{"compound": "ZrBaSiO₅", "space_group": "C2/c", "system": "K replacing Ba, 1/4 substitution", "method": "OFR2", "calculated width of the largest electronic gap close to E_F [eV]": 3.999, "calculated occupied-unoccupied gap [eV]": 0.000}
{"compound": "MgIn2S2Te2", "space_group": "C2", "method": "DFT (PBEsol)", "bulk modulus B_0 [GPa]": 28}
{"compound": "Sn₂SrTe₃", "space_group": "Pmc2₁", "system": "neutral Sn vacancy (6-fold site), 24 atoms per supercell, pure elements as reference", "method": "SevenNet-0 (machine-learned potential)", "energy of formation [eV]": 0.42}
{"compound": "ordered Cs₀.₅K₀.₅MgSb₀.₇₅As₀.₂₅", "space_group": "I4mm", "method": "hybrid DFT (HSE06)", "CBM effective mass [m_e]": 0.18}
{"compound": "PdCrAs", "space_group": "Pnma", "system": "(001) facet, film 3.8 angstroms in thickness", "method": "DFT (PBEsol)", "N(E) within ~0.2 eV of E_F [states/eV per atom]": 0.767, "spin polarization near the Fermi level [%]": 30.69, "max. atomic spin moment m_s [μB]": 3.288}
{"compound": "6R-TaSe₂", "system": "Te replacing Se (site 1 of 4), 1/16 substitution", "method": "DFT (r2SCAN)", "remark": "doubtful: the cells may differ in a second way, such as a distortion that only some of them made, so their differences needn't come from the stated change", "N(E) within ~0.4 eV of E_F [states/eV per atom]": 0.496}
{"compound": "Ti5O2", "space_group": "C2/c", "system": "(001) surface, 13.4 Å film", "method": "DFT (PBEsol)", "N(E) within ~0.2 eV of E_F [states/eV per atom]": 0.755}
{"compound": "HfSrO₃", "space_group": "Cmcm", "method": "SOGGA11", "heat of formation [eV/atom]": -3.01, "experimental value": "HfSrO3 (Pnma): formation enthalpy -426.26 kcal/mol (298 K)"}
{"compound": "Nb₄Ta₂CN₅", "space_group": "Pmm2", "system": "Hf replacing Ta (next to 6 N), 1/8 substitution", "method": "TM", "remark": "doubtful: it includes the strain energy of another functional's geometry", "substitution energy E_sub [eV]": -0.41}
{"compound": "ordered Ta₁.₅Nb₁.₅B₄", "space_group": "P1̄", "method": "r2SCAN+rVV10", "remark": "doubtful: it includes the strain energy of another functional's geometry", "mixing enthalpy with respect to Immm Ta₃B₄ and Immm Nb₃B₄ [meV/atom]": -2.331}
{"compound": "AlCu₃Ni₄", "space_group": "Pmm2", "system": "Hg replacing Al, 1/4 substitution", "method": "hybrid DFT (HSE06)", "N(E) within ~0.4 eV of E_F [states/eV per atom]": 0.481}
{"compound": "Zn₂Ca₂Sr", "space_group": "Cmmm", "system": "(100) facet, film 8.8 angstroms in thickness", "method": "SCAN+rVV10", "remark": "doubtful", "N(E) within ~0.2 eV of E_F [states/eV per atom]": 0.870}
{"compound": "Ag₄Au", "space_group": "I4/mmm", "method": "DFT (r2SCAN)", "N(E) within ~0.2 eV of E_F [states/eV per atom]": 0.239}
{"compound": "Hf5Te4", "space_group": "I4/m", "system": "Se substituting for Te, 1 in 12", "method": "MS-PBEl", "remark": "doubtful: it includes the strain energy of another functional's geometry", "substitution energy E_sub [eV]": -0.49}
{"compound": "PtSeTe", "space_group": "C2/m", "system": "(010) facet, film 4.0 angstroms in thickness", "method": "DFT (r2SCAN)", "remark": "doubtful: it includes the strain energy of another functional's geometry", "γ_surf [J/m²]": 0.58}
{"compound": "ordered HfSe₁.₅Te₀.₅", "space_group": "C2/m", "system": "neutral Se vacancy (site 1 of 3), supercell size: 24 atoms", "method": "DFT (r2SCAN)", "N(E) within ~0.4 eV of E_F [states/eV per atom]": 0.319}